Relaxed structures from a DFT study of CO adsorbed on Ru/Si-terminated CsCl-type RuSi(110) precovered with 12.3 O per nm²

They can include metastable forms and reference structures, such as a clean host or a free molecule. Learned potentials proposed many of the starting structures, and made any amorphous part.

A slab (CO13Ru32Si32), relaxed in rev-vdW-DF2 with the first 32 atoms held:
78
Lattice="10.1525 0 0 -3.3842 9.5719 0 0 0 22.5" pbc="T T F"
Ru 0.846 1.196 6
Si 3.384 1.196 6
Ru 5.922 1.196 6
Si 8.46 1.196 6
Si 0 3.59 6
Ru 2.538 3.59 6
Si 5.076 3.59 6
Ru 7.614 3.59 6
Ru -0.846 5.982 6
Si 1.692 5.982 6
Ru 4.23 5.982 6
Si 6.768 5.982 6
Si -1.692 8.375 6
Ru 0.846 8.375 6
Si 3.384 8.375 6
Ru 5.922 8.375 6
Si 0 0 8.072
Ru 2.538 0 8.072
Si 5.076 0 8.072
Ru 7.614 0 8.072
Ru -0.846 2.393 8.072
Si 1.692 2.393 8.072
Ru 4.23 2.393 8.072
Si 6.768 2.393 8.072
Si -1.692 4.786 8.072
Ru 0.846 4.786 8.072
Si 3.384 4.786 8.072
Ru 5.922 4.786 8.072
Ru -2.538 7.179 8.072
Si 0 7.179 8.072
Ru 2.538 7.179 8.072
Si 5.076 7.179 8.072
Ru 5.935 1.155 10.01
Ru 2.539 3.59 10.044
Ru 4.211 5.982 10.039
Si 6.715 6.025 10.048
Ru 5.907 8.388 10.039
Si 8.476 1.148 10.088
Ru 0.876 1.178 10.064
Si 0.059 3.567 10.067
Si 5.023 3.596 10.1
Ru 7.634 3.587 10.114
Ru -0.775 5.99 10.079
Si 1.74 5.956 10.142
Ru 0.756 8.442 10.128
Si -1.732 8.443 10.245
Si 3.334 1.226 10.296
Si 3.409 8.361 10.292
Si 5.11 0.055 12.049
Ru -0.769 2.389 12.048
Ru 5.916 4.811 12.04
Ru 7.551 7.084 11.99
Ru 4.478 2.38 12.1
Ru 0.831 4.752 12.113
Ru 7.558 0.284 12.178
Ru 2.208 7.153 12.192
Si 6.901 2.568 12.349
Si -0.25 7.074 12.295
Si 8.45 4.761 12.478
Ru -0.731 9.489 12.624
O 9.343 0.671 13.093
O 0.848 2.983 13.088
O 5.898 6.535 13.079
O 4.511 4.065 13.297
O 2.194 5.491 13.438
O 3.747 8.129 13.434
O 7.659 3.64 13.539
O -1.007 5.968 13.509
Si 1.981 2.074 13.962
Si -3.025 9.412 13.951
Si 4.953 7.288 14.175
Si 3.393 4.731 14.269
C -0.047 9.066 14.324
O 6.088 8.353 14.807
O 0.984 1.095 14.917
O 2.692 3.335 14.875
O 4.195 6.018 15.001
O 0.395 8.808 15.361

A slab (O12Ru32Si32), relaxed in rev-vdW-DF2 with the first 32 atoms held:
76
Lattice="10.1525 0 0 -3.3842 9.5719 0 0 0 22.5" pbc="T T F"
Ru 0.846 1.196 6
Si 3.384 1.196 6
Ru 5.922 1.196 6
Si 8.46 1.196 6
Si 0 3.59 6
Ru 2.538 3.59 6
Si 5.076 3.59 6
Ru 7.614 3.59 6
Ru -0.846 5.982 6
Si 1.692 5.982 6
Ru 4.23 5.982 6
Si 6.768 5.982 6
Si -1.692 8.375 6
Ru 0.846 8.375 6
Si 3.384 8.375 6
Ru 5.922 8.375 6
Si 0 0 8.072
Ru 2.538 0 8.072
Si 5.076 0 8.072
Ru 7.614 0 8.072
Ru -0.846 2.393 8.072
Si 1.692 2.393 8.072
Ru 4.23 2.393 8.072
Si 6.768 2.393 8.072
Si -1.692 4.786 8.072
Ru 0.846 4.786 8.072
Si 3.384 4.786 8.072
Ru 5.922 4.786 8.072
Ru -2.538 7.179 8.072
Si 0 7.179 8.072
Ru 2.538 7.179 8.072
Si 5.076 7.179 8.072
Ru 0.856 1.194 10.031
Ru 5.905 1.193 10.037
Ru 2.542 3.588 10.046
Ru 0.845 8.379 10.03
Ru 5.908 8.393 10.044
Si 8.476 1.159 10.093
Si 0.05 3.561 10.066
Si 5.012 3.591 10.097
Ru 7.652 3.562 10.122
Ru -0.827 5.979 10.119
Ru 4.208 5.983 10.053
Si 6.706 6.051 10.053
Si 3.334 1.2 10.232
Si 1.73 5.975 10.151
Si -1.713 8.444 10.214
Si 3.389 8.344 10.307
Ru 5.97 4.775 12.012
Ru -0.735 2.359 12.063
Ru 0.833 4.729 12.115
Ru 7.551 7.188 12.078
Si 1.735 9.558 12.069
Ru 7.58 0.281 12.171
Ru 4.388 2.319 12.169
Ru 2.175 7.141 12.219
Ru -0.688 9.426 12.183
Si 6.905 2.53 12.363
Si -0.233 7.051 12.397
Si 8.48 4.712 12.491
O 0.94 2.917 13.041
O 5.881 6.499 13.01
O 9.366 0.68 13.158
O 4.531 4.075 13.222
O 3.751 8.105 13.44
O 2.192 5.459 13.468
O -1.041 5.935 13.542
Si 2.317 2.122 13.616
O 7.645 3.614 13.551
Si -3.04 9.12 13.614
Si 4.956 7.246 14.144
O 1.61 0.627 14.162
Si 3.422 4.707 14.242
O 2.767 3.276 14.818
O 6.119 8.29 14.751
O 4.242 5.968 14.984
